{"formula": "Zr2Ru3Sb2", "sg": "R3m", "xc": "r²SCAN shifted to the HSE06 gap", "calculated onset energy in excess of the band gap E_g [eV]": 0.15, "direct absorption edge (α = 10 μm⁻¹) [eV]": 1.75, "direct contribution to the absorption coefficient at 589 nm [per μm]": 68, "ideal solar cell efficiency for a 0.5 μm thick absorber with direct absorption only [%]": 28.4}
{"formula": "AgTiWO6", "sg": "#15", "xc": "r²SCAN shifted to the HSE06 gap", "calculated onset energy in excess of the band gap E_g [eV]": 0.06, "direct absorption edge (α = 10 μm⁻¹) [eV]": 1.98, "ideal solar cell efficiency for a 0.5 μm thick absorber with direct absorption only [%]": 25.5}